DFT results

Compound; Symmetry; System; Method; Thickness for an optical density of 3 at 193 nm [nm]; Film's refractive index n at 193 nm; Film's extinction coefficient k at 193 nm
Co3InSn2; P6/mmm; gap: HSE06; PBEsol, with independent particles; 44; 1.40; 2.46
γ′-Fe₃NiN; -; gap: HSE06; r2SCAN, with independent particles; 60; 1.73; 1.78
zircon GdVO₄; -; gap: HSE06; r2SCAN+U with the gap of HSE06, with independent particles; 120; 2.35; 0.86
Sc₆As₅Te; C2/m, no. 12; gap: HSE06; r2SCAN, with independent particles; 58; 1.84; 1.83
Ba₃CaPd; Cm, no. 8; gap: HSE06; r2SCAN, with independent particles; 107; 0.75; 1.06
Hf₃CuSi₃; C2/m, no. 12; gap: HSE06; r2SCAN, with independent particles; 43; 2.07; 2.42
Sr₂Bi₃Nb₃O₁₄; P-1, no. 2; gap: HSE06; r2SCAN with the gap of HSE06, with independent particles; 95; 2.50; 1.08
Hf₃AlC₂ MAX phase; -; gap: HSE06; r2SCAN, with independent particles; 58; 1.82; 1.86